{"compound": "As1 S3 Tl3", "space_group": "R3m, No. 160", "system": "(0001) plane strained biaxially by -0.8%", "method": "GGA-PBEsol", "strain normal to the (0001) plane [%]": 0.935}
{"compound": "Pt5 S3 Se6 Te1", "space_group": "P3m1, No. 156", "system": "(0001) plane strained biaxially by +0.75%", "method": "r2SCAN+D3(BJ)", "strain normal to the (0001) plane [%]": -1.583}
{"compound": "CaCdPH", "space_group": "P63mc", "system": "+1% biaxial strain in the (0001) plane", "method": "HSE", "strain normal to the (0001) plane [%]": -0.841}
{"compound": "Br6 Cd1 Cr1 K1", "space_group": "P312, No. 149", "system": "(0001) plane strained biaxially by -0.5%", "method": "HSE", "strain normal to the (0001) plane [%]": 0.724}
{"compound": "Cd3 S2 Te2 Zn1", "space_group": "R3m, No. 160", "system": "(0001) plane strained biaxially by -0.5%", "method": "HSE", "strain normal to the (0001) plane [%]": 0.364}
{"compound": "La6 O12 U1", "space_group": "R-3, No. 148", "system": "(0001) plane strained biaxially by +0.5%", "method": "r²SCAN", "strain normal to the (0001) plane [%]": -0.379}
{"compound": "Hf1 Se4 Sn1", "space_group": "P-3m1, No. 164", "system": "(0001) plane strained biaxially by -1%", "method": "r2SCAN+D3(BJ)", "strain normal to the (0001) plane [%]": 0.578}
{"compound": "Co1 In8", "space_group": "P-62m, No. 189", "system": "(0001) plane strained biaxially by +1.5%", "method": "r²SCAN", "strain normal to the (0001) plane [%]": -1.921}